When BaCu$_3$ (space group R$\bar{3}$m) is calculated with DFT-r2SCAN, the worst-axis resistivity scaling figure of merit ρ$_0$ × λ is 40.5 ×10⁻¹⁶ Ω m².
We ran DFT-r2SCAN on Au$_2$Cu$_2$Zn (space group C2/m) and found that its worst-axis resistivity scaling figure of merit ρ$_0$ × λ is 8.42 ×10⁻¹⁶ Ω m².
We ran DFT-r2SCAN on Al$_2$HfPd (space group Cmcm) and found that its worst-axis resistivity scaling figure of merit ρ$_0$ × λ is 20.3 ×10⁻¹⁶ Ω m².
We ran DFT-r2SCAN on CuZr$_3$ (space group Cmcm) and found that its worst-axis resistivity scaling figure of merit ρ$_0$ × λ is 21.9 ×10⁻¹⁶ Ω m².
When Er5Si3C (space group P63/mcm, no. 193) is calculated with DFT-r2SCAN, the worst-axis resistivity scaling figure of merit ρ$_0$ × λ is 54.4 ×10⁻¹⁶ Ω m².
When Ga$_3$Y (space group R$\bar{3}$m) is calculated with DFT-r2SCAN, the worst-axis resistivity scaling figure of merit ρ$_0$ × λ is 28.1 ×10⁻¹⁶ Ω m².
We ran r²SCAN+rVV10 on Cs5PtAs2 (space group P63/mmc) and found that its worst-axis resistivity scaling figure of merit ρ$_0$ × λ is 177 ×10⁻¹⁶ Ω m² and its current spin polarization is -99 %.
We ran DFT-r2SCAN on S$_7$Sc$_3$Y$_2$ (space group C2/m) and found that its worst-axis resistivity scaling figure of merit ρ$_0$ × λ is 438 ×10⁻¹⁶ Ω m².
When Pd$_6$Zn (space group R$\bar{3}$m) is calculated with DFT-r2SCAN, the worst-axis resistivity scaling figure of merit ρ$_0$ × λ is 9.22 ×10⁻¹⁶ Ω m².
We ran DFT-r2SCAN on MnSiY (space group Pnma) and found that its worst-axis resistivity scaling figure of merit ρ$_0$ × λ is 30.6 ×10⁻¹⁶ Ω m².
When Ti2Pd3In (space group P-3m1) is calculated with DFT-r2SCAN, the worst-axis resistivity scaling figure of merit ρ$_0$ × λ is 24.8 ×10⁻¹⁶ Ω m².
When Br$_7$CrTl$_4$ (space group C2/m) is calculated with r²SCAN+U+rVV10, the worst-axis resistivity scaling figure of merit ρ$_0$ × λ is 398 ×10⁻¹⁶ Ω m² and the current spin polarization is 91 %.
When AgGa$_2$Hf (space group P4/mmm) is calculated with DFT-r2SCAN, the worst-axis resistivity scaling figure of merit ρ$_0$ × λ is 17.6 ×10⁻¹⁶ Ω m².
When BCCoHf (space group P4/nmm) is calculated with DFT-r2SCAN, the worst-axis resistivity scaling figure of merit ρ$_0$ × λ is 23.9 ×10⁻¹⁶ Ω m² and the current spin polarization is -1 %.
We ran DFT-r2SCAN on MgRh2B2 (space group Fddd) and found that its worst-axis resistivity scaling figure of merit ρ$_0$ × λ is 208 ×10⁻¹⁶ Ω m².
We ran DFT-r2SCAN on NbRu$_6$V$_5$ (space group Cmmm) and found that its worst-axis resistivity scaling figure of merit ρ$_0$ × λ is 10.5 ×10⁻¹⁶ Ω m² and its current spin polarization is 2 %.
We ran r²SCAN+rVV10 on Sb$_2$ScY$_2$ (space group P4/mbm) and found that its worst-axis resistivity scaling figure of merit ρ$_0$ × λ is 45.7 ×10⁻¹⁶ Ω m² and its current spin polarization is 67 %.
When Pd$_2$Te$_4$Zr (space group Cmcm) is calculated with DFT-r2SCAN, the worst-axis resistivity scaling figure of merit ρ$_0$ × λ is 76.6 ×10⁻¹⁶ Ω m².
We ran DFT-r2SCAN on Cu$_3$Ir$_2$Zn$_4$ (space group C2/m) and found that its worst-axis resistivity scaling figure of merit ρ$_0$ × λ is 24.0 ×10⁻¹⁶ Ω m².
When AlFeNi$_3$ (space group C2/m) is calculated with DFT-r2SCAN, the worst-axis resistivity scaling figure of merit ρ$_0$ × λ is 15.9 ×10⁻¹⁶ Ω m² and the current spin polarization is 71 %.
When La$_2$S$_3$Y (space group P$\bar{3}$m1) is calculated with DFT-r2SCAN, the worst-axis resistivity scaling figure of merit ρ$_0$ × λ is 13.4 ×10⁻¹⁶ Ω m².
We ran DFT-r2SCAN on La$_3$Ni$_7$Si$_4$ (space group C2/m) and found that its worst-axis resistivity scaling figure of merit ρ$_0$ × λ is 23.6 ×10⁻¹⁶ Ω m².
When ZrTi2 (space group Cmcm) is calculated with DFT-r2SCAN, the worst-axis resistivity scaling figure of merit ρ$_0$ × λ is 28.9 ×10⁻¹⁶ Ω m².
When GaHg$_3$I (space group P1) is calculated with r²SCAN+rVV10, the worst-axis resistivity scaling figure of merit ρ$_0$ × λ is 116 ×10⁻¹⁶ Ω m².
We ran DFT-r2SCAN on In$_3$La$_2$Pd$_4$ (space group Cmce) and found that its worst-axis resistivity scaling figure of merit ρ$_0$ × λ is 25.7 ×10⁻¹⁶ Ω m².
We ran r²SCAN+rVV10 on AuBrTe$_2$ (space group Cm) and found that its worst-axis resistivity scaling figure of merit ρ$_0$ × λ is 923 ×10⁻¹⁶ Ω m².
We ran DFT-r2SCAN on CoFeGd$_2$Si$_2$ (space group P$\bar{4}$m2) and found that its worst-axis resistivity scaling figure of merit ρ$_0$ × λ is 25.6 ×10⁻¹⁶ Ω m² and its current spin polarization is 24 %.
When Ni$_4$ScSi$_4$Zr$_2$ (space group Immm) is calculated with DFT-r2SCAN, the worst-axis resistivity scaling figure of merit ρ$_0$ × λ is 39.1 ×10⁻¹⁶ Ω m².
We ran DFT-r2SCAN on CaCu$_2$Sr$_3$ (space group C2/m) and found that its worst-axis resistivity scaling figure of merit ρ$_0$ × λ is 30.7 ×10⁻¹⁶ Ω m² and its current spin polarization is -1 %.
We ran DFT-r2SCAN on YZr5Zn6 (space group Immm) and found that its worst-axis resistivity scaling figure of merit ρ$_0$ × λ is 25.9 ×10⁻¹⁶ Ω m².
We ran DFT-r2SCAN on Nb$_5$Rh (space group Cmmm) and found that its worst-axis resistivity scaling figure of merit ρ$_0$ × λ is 14.3 ×10⁻¹⁶ Ω m².
When Ga$_6$MgNi$_6$ (space group Immm) is calculated with DFT-r2SCAN, the worst-axis resistivity scaling figure of merit ρ$_0$ × λ is 23.7 ×10⁻¹⁶ Ω m² and the current spin polarization is -1 %.